{"compound": "the transition state of the gas-phase protolysis InF3 + CH3SH → In(CH3S)F2 + HF", "system": "singlet path", "method": "ωB97X-D3(BJ)", "In···F separation in the bond undergoing cleavage [angstrom]": 2.13, "Mayer bond order of the scissile indium–fluorine bond": 0.45, "H···S separation in the bond undergoing cleavage [angstrom]": 1.58, "Mayer bond order of the scissile hydrogen–sulfur bond": 0.58, "In-S distance (forming bond) [angstrom]": 2.46, "Mayer bond order of the forming In-S bond": 0.74}
{"compound": "ligand-transfer intermediate in the gas-phase reaction AlF3 + In(CH3)3 → Al(CH3)F2 + In(CH3)2F", "system": "singlet, with both the old and the new bonds", "method": "ωB97X-D3(BJ)", "indium–fluorine distance for the bond that the reaction forms [angstrom]": 2.22, "In–F Mayer BO (bond made in the reaction)": 0.23}
{"compound": "the product complex of the gas-phase ligand exchange InH2F + AlH3 → InH3 + AlH2F", "system": "singlet", "method": "ωB97X-D3(BJ)", "indium–fluorine distance for the bond that the reaction cleaves [angstrom]": 3.74, "MBO(In–F) for the bond broken during the reaction": 0.00, "aluminum–hydrogen distance for the bond that the reaction cleaves [angstrom]": 1.73, "MBO(Al–H) for the bond broken during the reaction": 0.56, "indium–hydrogen distance for the bond that the reaction forms [angstrom]": 1.94, "In–H Mayer BO (bond made in the reaction)": 0.38}